## LiLuS2 [R-3m], substitutional arsenic impurity at the sulfur site (AsS), substitution level 1/14
r2SCAN results
substitutional energy: 3.5 eV

## ordered Rb0.5K0.5CaSb [P4mm], substitutional barium impurity at the rubidium site (BaRb), substitution level 1/4
r2SCAN results
substitutional energy: 0.2 eV

## ordered Mg0.125Cd0.875Te [I-42m], substitutional indium impurity at the cadmium site (InCd) (site 3 of 3), substitution level 1/14
r²SCAN+rVV10 results
remark: doubtful: it includes the strain energy of another functional's geometry
substitutional energy: 1.0 eV

## Ti3B4 [C2/m], substitutional silver impurity at the titanium site (AgTi) (7-fold site), substitution level 1/15
r²SCAN-L results
remark: doubtful: it includes the strain energy of another functional's geometry
substitutional energy: 3.6 eV

## Sr2Pd4Zn5 [Fmmm], substitutional cadmium impurity at the zinc site (CdZn) (site 3 of 3), substitution level 1/15
HSE06 results
substitutional energy: 0.3 eV

## karrooite (MgTi2O5) [Cmcm], In substituting for Ti, 1 in 12
r2SCAN results
substitutional energy: 7.4 eV

## Ba2LaNbO6 [C2/m], Lu substituting for Ba, 1 in 6
PBEsol results
substitutional energy: 0.9 eV

## InAl4P2As3 [Imm2], Cd substituting for Al (site 1 of 4), 1 in 12
PBEsol results
substitutional energy: 1.5 eV

## stannite Cu2CdGeSe4, substitutional gallium impurity at the copper site (GaCu), substitution level 1/8
r2SCAN results
substitutional energy: 1.0 eV

## Ba3SiO5 [I4/mcm], Nb substituting for Si, 1 in 4
mBEEF results
remark: doubtful: it includes the strain energy of another functional's geometry
substitutional energy: 3.3 eV

## ScPtGe [Pnma], substitutional zinc impurity at the platinum site (ZnPt), substitution level 1/8
r2SCAN results
substitutional energy: 1.8 eV

## PdSn5 [Fmmm], substitutional gallium impurity at the tin site (GaSn) (site 1 of 3), substitution level 1/20
PBEsol results
substitutional energy: 0.1 eV